Formula, Space group, Theory, Formation energy from the elements [eV/atom]
Ho₂CuSb₄, Pccm, r²SCAN+rVV10, -0.8
Li₂SnTe₂, P3̄m1, r²SCAN+rVV10, -0.8